Computed values

KPbBiF6 (P-6) by r2SCANh -> theoretical Eg (direct) 6.16 eV, crystallographic density Dx 7.03 g/cc
ZnGaAsI (P6₃/mmc) by HSE06+D3 -> theoretical Eg (direct) 1.73 eV, crystallographic density Dx 5.31 g/cc, energy relative to competing phases 95 meV/atom